Calculated properties

At the rev-vdW-DF2 level, Al(dmap)(CH3)2 adsorbed on Ni(111) (dmap: 1-dimethylamino-2-propoxide) shows a shortest bond from adsorbate O to surface Ni of 2.02 Å, a Al-C bond length within the adsorbate of 1.97 Å, a longest C-C bond length within the adsorbate of 1.54 Å, a Al-O bond length within the adsorbate of 1.83 Å, a C-O bond length within the adsorbate of 1.44 Å and a Al-N bond length within the adsorbate of 2.07 Å.